Relaxed structures from a DFT study of TiCpCl adsorbed on Si/Ti-terminated Ti5Si3(0001)

They can include metastable forms and reference structures, such as a clean host or a free molecule. Learned potentials proposed many of the starting structures, and made any amorphous part.

A slab (C5ClH5Si36Ti55, net moment 3.1 μB), relaxed in rev-vdW-DF2 with the first 48 atoms held:
102
Lattice="12.894 0 0 -6.447 11.1665 0 0 0 25" pbc="T T F"
Si 6.447 0.807 6
Si 2.525 1.458 6
Si 10.369 1.458 6
Ti 0 1.858 6
Ti 4.838 2.793 6
Ti 8.056 2.793 6
Si 0 4.529 6
Si 3.922 5.18 6
Si 8.972 5.18 6
Ti 6.447 5.58 6
Ti -1.609 6.515 6
Ti 1.609 6.515 6
Si 6.447 8.251 6
Si -2.525 8.902 6
Si 2.525 8.902 6
Ti 0 9.303 6
Ti -4.838 10.237 6
Ti 4.838 10.237 6
Ti 4.298 0 7.276
Ti 8.596 0 7.276
Ti -2.149 3.722 7.276
Ti 2.149 3.722 7.276
Ti -4.298 7.444 7.276
Ti 4.298 7.444 7.276
Ti 1.609 0.929 8.552
Ti 11.285 0.929 8.552
Ti 6.447 1.864 8.552
Si 3.922 2.264 8.552
Si 8.972 2.264 8.552
Si 0 2.915 8.552
Ti 4.838 4.651 8.552
Ti 8.056 4.651 8.552
Ti 0 5.586 8.552
Si -2.525 5.987 8.552
Si 2.525 5.987 8.552
Si 6.447 6.637 8.552
Ti -1.609 8.373 8.552
Ti 1.609 8.373 8.552
Ti 6.447 9.308 8.552
Si -3.922 9.709 8.552
Si 3.922 9.709 8.552
Si 0 10.36 8.552
Ti 4.298 0 9.829
Ti 8.596 0 9.829
Ti -2.149 3.722 9.829
Ti 2.149 3.722 9.829
Ti -4.298 7.444 9.829
Ti 4.298 7.444 9.829
Ti 1.54 6.539 10.993
Ti -0.023 9.277 11.018
Si 6.449 0.752 11.129
Si 2.543 1.456 11.072
Si 10.348 1.464 11.091
Ti -0.003 1.818 11.084
Ti 4.869 2.796 11.086
Ti 8.039 2.798 11.067
Si -0.012 4.489 11.142
Si 9.012 5.2 11.113
Ti 6.446 5.536 11.067
Ti -1.578 6.538 11.056
Si 6.453 8.202 11.102
Si -2.561 8.92 11.124
Si 2.52 8.919 11.066
Ti -4.877 10.241 11.083
Ti 4.853 10.232 11.138
Si 3.871 5.196 11.199
Ti 4.272 7.522 12.443
Ti 4.246 0.015 12.537
Ti 2.115 3.616 12.514
Ti 10.751 3.684 12.541
Ti -4.3 7.466 12.54
Ti 2.218 11.143 12.532
Ti 7.987 4.624 13.448
Si 2.5 5.944 13.356
Ti 1.598 0.917 13.467
Ti 11.266 0.921 13.487
Ti 6.434 1.922 13.462
Ti -1.494 8.315 13.51
Ti 1.522 8.309 13.482
Ti 6.442 9.292 13.501
Si -0.003 10.428 13.501
Ti -0.014 5.65 13.636
Si -2.556 5.966 13.573
Si 6.423 6.648 13.581
Si 3.943 2.282 13.705
Si 8.934 2.274 13.673
Si -0.019 2.872 13.701
Ti 4.759 4.698 13.742
Si -3.938 9.711 13.695
Si 3.923 9.701 13.835
Ti 3.602 7.289 15.098
C 0.111 7.516 15.198
H -0.793 8.127 15.505
C 1.424 8.142 15.714
C 0.121 6.157 15.821
H -0.777 5.529 15.915
H 1.396 9.204 15.986
Cl 4.639 5.285 16.093
C 1.252 5.999 16.627
C 2.03 7.182 16.644
H 1.485 5.094 17.191
H 2.667 7.455 17.496

A slab (C5ClH5Si36Ti55, net moment 2.4 μB), relaxed in rev-vdW-DF2 with the first 48 atoms held:
102
Lattice="12.894 0 0 -6.447 11.1665 0 0 0 25" pbc="T T F"
Si 6.447 0.807 6
Si 2.525 1.458 6
Si 10.369 1.458 6
Ti 0 1.858 6
Ti 4.838 2.793 6
Ti 8.056 2.793 6
Si 0 4.529 6
Si 3.922 5.18 6
Si 8.972 5.18 6
Ti 6.447 5.58 6
Ti -1.609 6.515 6
Ti 1.609 6.515 6
Si 6.447 8.251 6
Si -2.525 8.902 6
Si 2.525 8.902 6
Ti 0 9.303 6
Ti -4.838 10.237 6
Ti 4.838 10.237 6
Ti 4.298 0 7.276
Ti 8.596 0 7.276
Ti -2.149 3.722 7.276
Ti 2.149 3.722 7.276
Ti -4.298 7.444 7.276
Ti 4.298 7.444 7.276
Ti 1.609 0.929 8.552
Ti 11.285 0.929 8.552
Ti 6.447 1.864 8.552
Si 3.922 2.264 8.552
Si 8.972 2.264 8.552
Si 0 2.915 8.552
Ti 4.838 4.651 8.552
Ti 8.056 4.651 8.552
Ti 0 5.586 8.552
Si -2.525 5.987 8.552
Si 2.525 5.987 8.552
Si 6.447 6.637 8.552
Ti -1.609 8.373 8.552
Ti 1.609 8.373 8.552
Ti 6.447 9.308 8.552
Si -3.922 9.709 8.552
Si 3.922 9.709 8.552
Si 0 10.36 8.552
Ti 4.298 0 9.829
Ti 8.596 0 9.829
Ti -2.149 3.722 9.829
Ti 2.149 3.722 9.829
Ti -4.298 7.444 9.829
Ti 4.298 7.444 9.829
Si 6.459 0.785 11.13
Si 2.548 1.481 11.116
Si 10.323 1.476 11.109
Ti -0.012 1.822 11.086
Ti 4.867 2.812 11.09
Ti 8.031 2.823 11.056
Si -0.002 4.492 11.092
Si 3.894 5.199 11.084
Si 9.005 5.198 11.087
Ti 6.449 5.557 11.073
Ti -1.583 6.535 11.086
Ti 1.58 6.524 11.084
Si 6.448 8.219 11.086
Si -2.571 8.919 11.101
Si 2.545 8.91 11.093
Ti -0.014 9.267 11.092
Ti -4.868 10.259 11.062
Ti 4.855 10.251 11.079
Ti 4.313 0.028 12.448
Ti -2.138 3.726 12.538
Ti 2.141 3.738 12.533
Ti 4.296 7.444 12.54
Ti 8.595 7.418 12.537
Ti 2.131 11.127 12.538
Ti 8.036 4.635 13.448
Ti 4.855 4.685 13.444
Ti 6.454 9.338 13.434
Ti 11.285 0.925 13.473
Ti 0.003 5.564 13.473
Ti -1.628 8.352 13.478
Ti 1.61 8.371 13.472
Ti 1.65 0.924 13.564
Si 3.941 2.305 13.642
Si 8.964 2.264 13.608
Si -3.899 9.695 13.586
Ti 6.452 1.808 13.66
Si 0.009 2.877 13.672
Si -2.499 5.986 13.683
Si 2.496 6.006 13.685
Si 6.451 6.623 13.672
Si 3.958 9.721 13.681
Si -0.035 10.279 13.676
Ti 4.228 0.278 15.214
H 1.065 0.674 15.582
C 2.09 0.545 16.022
Cl 6.401 1.236 15.977
H -4.299 9.482 16.363
H 2.704 2.659 16.476
C 2.848 1.595 16.644
C -3.887 10.465 16.573
C -2.812 10.747 17.438
C 3.804 0.995 17.485
H -2.213 10.015 17.975
H 4.565 1.52 18.054

A slab (C5ClH5Si36Ti55, net moment 3.3 μB), relaxed in rev-vdW-DF2 with the first 48 atoms held:
102
Lattice="12.894 0 0 -6.447 11.1665 0 0 0 25" pbc="T T F"
Si 6.447 0.807 6
Si 2.525 1.458 6
Si 10.369 1.458 6
Ti 0 1.858 6
Ti 4.838 2.793 6
Ti 8.056 2.793 6
Si 0 4.529 6
Si 3.922 5.18 6
Si 8.972 5.18 6
Ti 6.447 5.58 6
Ti -1.609 6.515 6
Ti 1.609 6.515 6
Si 6.447 8.251 6
Si -2.525 8.902 6
Si 2.525 8.902 6
Ti 0 9.303 6
Ti -4.838 10.237 6
Ti 4.838 10.237 6
Ti 4.298 0 7.276
Ti 8.596 0 7.276
Ti -2.149 3.722 7.276
Ti 2.149 3.722 7.276
Ti -4.298 7.444 7.276
Ti 4.298 7.444 7.276
Ti 1.609 0.929 8.552
Ti 11.285 0.929 8.552
Ti 6.447 1.864 8.552
Si 3.922 2.264 8.552
Si 8.972 2.264 8.552
Si 0 2.915 8.552
Ti 4.838 4.651 8.552
Ti 8.056 4.651 8.552
Ti 0 5.586 8.552
Si -2.525 5.987 8.552
Si 2.525 5.987 8.552
Si 6.447 6.637 8.552
Ti -1.609 8.373 8.552
Ti 1.609 8.373 8.552
Ti 6.447 9.308 8.552
Si -3.922 9.709 8.552
Si 3.922 9.709 8.552
Si 0 10.36 8.552
Ti 4.298 0 9.829
Ti 8.596 0 9.829
Ti -2.149 3.722 9.829
Ti 2.149 3.722 9.829
Ti -4.298 7.444 9.829
Ti 4.298 7.444 9.829
Ti 1.574 6.542 11.022
Ti -0.013 9.267 11.026
Si 6.434 0.757 11.116
Si 2.544 1.46 11.078
Si 10.35 1.473 11.067
Ti 0 1.829 11.066
Ti 4.853 2.799 11.083
Ti 8.024 2.798 11.093
Si 3.868 5.189 11.112
Si 9.002 5.194 11.117
Ti 6.437 5.537 11.093
Ti -1.581 6.529 11.062
Si 6.464 8.231 11.13
Si 2.551 8.935 11.101
Ti -4.862 10.254 11.085
Ti 4.874 10.258 11.075
Si 0 4.494 11.156
Si -2.564 8.906 11.157
Ti 4.328 7.463 12.395
Ti 8.615 0.062 12.506
Ti 2.148 3.646 12.519
Ti 10.73 3.668 12.543
Ti -2.211 11.162 12.544
Ti 8.547 7.424 12.566
Ti 11.312 0.916 13.441
Ti 1.573 0.89 13.455
Ti 6.442 1.878 13.475
Ti 4.817 4.603 13.476
Ti 8.049 4.642 13.49
Si 2.576 5.938 13.471
Ti 1.569 8.332 13.488
Si -0.001 10.402 13.525
Ti 0.034 5.66 13.626
Si -2.522 5.968 13.594
Ti -1.457 8.298 13.558
Si 3.873 9.71 13.571
Si 3.938 2.248 13.711
Si 8.934 2.285 13.737
Si -0.003 2.89 13.655
Si 6.387 6.538 13.699
Ti 6.39 9.206 13.732
Si -3.952 9.678 13.686
Ti 3.919 7.533 15.022
C 0.287 7.466 15.239
H -0.614 8.052 15.591
C 1.619 8.092 15.708
C 0.361 6.084 15.798
H -0.525 5.44 15.92
H 1.584 9.149 16.006
Cl 5.828 8.618 16.116
C 1.521 5.928 16.574
C 2.285 7.113 16.579
H 1.785 5.012 17.104
H 2.971 7.373 17.396

A slab (C5ClH5Si36Ti55, net moment 2.3 μB), relaxed in rev-vdW-DF2 with the first 48 atoms held:
102
Lattice="12.894 0 0 -6.447 11.1665 0 0 0 25" pbc="T T F"
Si 6.447 0.807 6
Si 2.525 1.458 6
Si 10.369 1.458 6
Ti 0 1.858 6
Ti 4.838 2.793 6
Ti 8.056 2.793 6
Si 0 4.529 6
Si 3.922 5.18 6
Si 8.972 5.18 6
Ti 6.447 5.58 6
Ti -1.609 6.515 6
Ti 1.609 6.515 6
Si 6.447 8.251 6
Si -2.525 8.902 6
Si 2.525 8.902 6
Ti 0 9.303 6
Ti -4.838 10.237 6
Ti 4.838 10.237 6
Ti 4.298 0 7.276
Ti 8.596 0 7.276
Ti -2.149 3.722 7.276
Ti 2.149 3.722 7.276
Ti -4.298 7.444 7.276
Ti 4.298 7.444 7.276
Ti 1.609 0.929 8.552
Ti 11.285 0.929 8.552
Ti 6.447 1.864 8.552
Si 3.922 2.264 8.552
Si 8.972 2.264 8.552
Si 0 2.915 8.552
Ti 4.838 4.651 8.552
Ti 8.056 4.651 8.552
Ti 0 5.586 8.552
Si -2.525 5.987 8.552
Si 2.525 5.987 8.552
Si 6.447 6.637 8.552
Ti -1.609 8.373 8.552
Ti 1.609 8.373 8.552
Ti 6.447 9.308 8.552
Si -3.922 9.709 8.552
Si 3.922 9.709 8.552
Si 0 10.36 8.552
Ti 4.298 0 9.829
Ti 8.596 0 9.829
Ti -2.149 3.722 9.829
Ti 2.149 3.722 9.829
Ti -4.298 7.444 9.829
Ti 4.298 7.444 9.829
Si 6.446 0.772 11.093
Si 2.568 1.473 11.106
Si 10.348 1.469 11.083
Ti 0.012 1.821 11.081
Ti 4.86 2.807 11.083
Ti 8.038 2.803 11.076
Si -0.014 4.501 11.114
Si 3.9 5.205 11.142
Si 9.013 5.194 11.1
Ti 6.461 5.541 11.07
Ti -1.587 6.537 11.073
Ti 1.572 6.534 11.088
Si 6.45 8.21 11.097
Si -2.557 8.918 11.086
Si 2.549 8.92 11.082
Ti -0.004 9.274 11.075
Ti 4.865 10.244 11.085
Ti -4.866 10.256 11.084
Ti 2.13 3.746 12.438
Ti 10.754 3.693 12.539
Ti -4.289 7.439 12.537
Ti 4.299 7.474 12.53
Ti -2.148 11.139 12.539
Ti 2.15 11.164 12.54
Ti 11.29 0.918 13.446
Ti -1.592 8.359 13.45
Ti 1.598 8.4 13.446
Ti 1.614 0.908 13.483
Ti 6.436 1.879 13.453
Ti 8.05 4.651 13.46
Ti 6.443 9.289 13.476
Si 3.881 2.245 13.599
Si 0.029 2.852 13.65
Ti 0.005 5.536 13.583
Si -2.506 5.985 13.641
Si 2.492 6.027 13.623
Si 6.441 6.61 13.641
Si 8.935 2.278 13.678
Ti 4.783 4.673 13.655
Si -3.951 9.708 13.68
Si 3.951 9.734 13.693
Si -0.002 10.337 13.675
Ti 2.069 4.004 15.22
H -0.67 5.573 15.648
Cl 4.452 4.407 15.991
C 0.172 4.992 16.095
H -0.713 2.932 16.231
C 0.076 3.621 16.512
H 1.601 6.607 16.736
C 1.281 5.57 16.797
C 1.161 3.342 17.367
C 1.89 4.55 17.557
H 1.391 2.378 17.815
H 2.779 4.661 18.17

A slab (C5ClH5Si36Ti55, net moment 2.8 μB), relaxed in rev-vdW-DF2 with the first 48 atoms held:
102
Lattice="12.894 0 0 -6.447 11.1665 0 0 0 25" pbc="T T F"
Si 6.447 0.807 6
Si 2.525 1.458 6
Si 10.369 1.458 6
Ti 0 1.858 6
Ti 4.838 2.793 6
Ti 8.056 2.793 6
Si 0 4.529 6
Si 3.922 5.18 6
Si 8.972 5.18 6
Ti 6.447 5.58 6
Ti -1.609 6.515 6
Ti 1.609 6.515 6
Si 6.447 8.251 6
Si -2.525 8.902 6
Si 2.525 8.902 6
Ti 0 9.303 6
Ti -4.838 10.237 6
Ti 4.838 10.237 6
Ti 4.298 0 7.276
Ti 8.596 0 7.276
Ti -2.149 3.722 7.276
Ti 2.149 3.722 7.276
Ti -4.298 7.444 7.276
Ti 4.298 7.444 7.276
Ti 1.609 0.929 8.552
Ti 11.285 0.929 8.552
Ti 6.447 1.864 8.552
Si 3.922 2.264 8.552
Si 8.972 2.264 8.552
Si 0 2.915 8.552
Ti 4.838 4.651 8.552
Ti 8.056 4.651 8.552
Ti 0 5.586 8.552
Si -2.525 5.987 8.552
Si 2.525 5.987 8.552
Si 6.447 6.637 8.552
Ti -1.609 8.373 8.552
Ti 1.609 8.373 8.552
Ti 6.447 9.308 8.552
Si -3.922 9.709 8.552
Si 3.922 9.709 8.552
Si 0 10.36 8.552
Ti 4.298 0 9.829
Ti 8.596 0 9.829
Ti -2.149 3.722 9.829
Ti 2.149 3.722 9.829
Ti -4.298 7.444 9.829
Ti 4.298 7.444 9.829
Ti 0 1.749 10.967
Ti -4.86 10.246 11.037
Ti 4.859 10.246 11.036
Si 6.446 0.791 11.076
Si 2.558 1.462 11.125
Si 10.334 1.464 11.125
Ti 4.861 2.816 11.094
Ti 8.03 2.817 11.092
Si 3.896 5.204 11.085
Si 8.997 5.204 11.085
Ti 6.446 5.553 11.082
Ti -1.581 6.538 11.083
Ti 1.581 6.538 11.081
Si 6.447 8.222 11.106
Si -2.565 8.929 11.123
Si 2.565 8.929 11.124
Ti -0.001 9.288 11.071
Si 0 4.475 11.198
Ti 4.333 0.049 12.538
Ti 8.557 0.047 12.537
Ti 2.248 3.713 12.527
Ti 10.647 3.716 12.528
Ti 4.322 7.419 12.538
Ti 8.572 7.42 12.539
Si -0.001 2.881 13.205
Ti 6.447 1.826 13.479
Ti 4.838 4.667 13.473
Ti 8.055 4.667 13.473
Ti -1.555 8.332 13.456
Ti 1.552 8.33 13.454
Ti 6.446 9.47 13.469
Si -3.871 9.686 13.529
Si 3.868 9.684 13.526
Ti 1.549 0.903 13.619
Ti 11.338 0.903 13.614
Si 3.976 2.283 13.734
Si 8.918 2.283 13.73
Ti -0.001 5.475 13.735
Si -2.507 6.003 13.657
Si 2.506 6.001 13.655
Si 6.447 6.627 13.709
Si -0.001 10.316 13.695
C 6.441 11.114 15.131
H 6.443 9.997 15.429
Ti -0.012 2.629 15.552
H 2.192 0.339 15.701
H 10.687 0.329 15.691
C 1.148 0.697 15.815
C 11.728 0.692 15.81
Cl -0.001 4.903 16.16
C 0.691 1.192 17.098
C 12.176 1.19 17.094
H 1.339 1.541 17.901
H 11.522 1.536 17.893
